Calculated properties

At the r²SCAN+rVV10 level, triclinic CsGaCl3 (P-1, no. 2) shows a hole mass mh at 14 degrees from [01−1] of 1.0 m0, a hole effective mass at 14 degrees from the direction perpendicular to the bc plane of 6.3 m0 and a hole mass mh at 16 degrees from [011] of 9.0 m0. At the r²SCAN level, tetragonal TlMnSeF2 (P4/mmm, no. 123) shows a Tl-site Vzz of 49.6 ×10²¹ V/m², a ηQ(Tl) of 0.00, a Mn-site Vzz of 3.36 ×10²¹ V/m², a ηQ(Mn) of 0.00, an abs(CQ) for Mn of 26.8 MHz and a highest Mn NQR frequency of 8.05 MHz. According to r²SCAN, rippite (KNbSi2O7) has an in-plane (ab) hole effective mass of 4.5 m0 and a hole eff. mass (c direction) of 1.6 m0. At the r²SCAN level, rhombohedral CaCo2Zn (R3m, no. 160) shows a Ca 3d contribution to N(EF) in states per eV per Ca atom of 0.25, a Co 3d contribution to N(EF) in states per eV per Co atom of 0.50 and a Zn 3d contribution to N(EF) in states per eV per Zn atom of 0.015. According to r²SCAN, monoclinic LaBeThN3 (P21/m, no. 11) has a hole effective mass at 6° from the c* axis of 0.70 m0, a mh* (∥ b) of 0.88 m0 and a mh* (6° from a) of 1.6 m0. At the r²SCAN level, orthorhombic BaCuAl2 (Cmcm, no. 63) shows a wavelength of the dip in reflectivity of 740 nm and a reflectance at the dip minimum of 46 %. According to r²SCAN, monoclinic VCo2Pt6 (C2/m, no. 12) has a mean atomic volume of 14.2 Å3/atom. At the r²SCAN level, monoclinic Sr2Ag4Zn (P21/m, no. 11) shows a N(EF) of 0.39 per eV per atom. At the r²SCAN+rVV10 level, Ba2SbAs2 (P4/mbm) shows a R(450 nm) of 43 %, a R(550 nm) of 44 %, a R(633 nm) of 40 % and a R(650 nm) of 40 %. According to r²SCAN+rVV10, monoclinic Tl3Pb2NbS6 (C2/m, no. 12) has an energy spacing of the two uppermost valence bands of 0.42 eV. According to r²SCAN, Sc3Ag2Zn9 (Immm) has a NN Zn–Zn separation of 2.39 Å, a minimum silver–zinc bond distance d_min of 2.59 Å and a minimum scandium–zinc bond distance d_min of 2.92 Å. At the r²SCAN+U+rVV10 shifted to the HSE06 gap level, K2TlCrI6 (R-3) shows a n∞ of 2.23, a high-frequency dielectric constant of 4.99, a RI at 589 nm of 2.60, a birefringence in the long-wavelength limit of 0.051, a birefringence value (Δn) at λ = 589 nm of 0.975 and a direct absorption edge (α = 1 μm⁻¹) of 1.82 eV. According to r²SCAN, hexagonal Ba5Ga5Ge (P-6m2, no. 187) has a R(450 nm) of 49 %, a R(550 nm) of 50 %, a R(633 nm) of 50 % and a R(650 nm) of 51 %. According to r²SCAN, tetragonal MgIn2Ga9 (P4/mmm, no. 123) has a bare intraband plasma frequency ħω_p of 8.50 eV, a minimum unscreened ħω_p over polarizations of 7.26 eV, an energy of the lowest-lying plasmon of 12.97 eV, a plasmonic FOM (−Re ε/Im ε) at 633 nm of 1.8, a percentage of solar radiation absorbed by an opaque slab of 12 % and a fraction of daylight transmitted by a 10-nm-thick film of 10 %. At the r²SCAN+rVV10 level, tetragonal Ag2IBr (I-42d, no. 122) shows a calculated band gap of 1.58 eV. According to r²SCAN, tetragonal BaCaLa2Rh (P4/mmm, no. 123) has an interband contribution to ε2 at 0.5 eV of 51, an interband contribution to ε2 at 0.75 eV of 37, an interband contribution to ε2 at 1 eV of 27, an interband contribution to ε2 at 1.25 eV of 21, an interband contribution to ε2 at 1.5 eV of 16 and an interband contribution to ε2 at 2 eV of 15.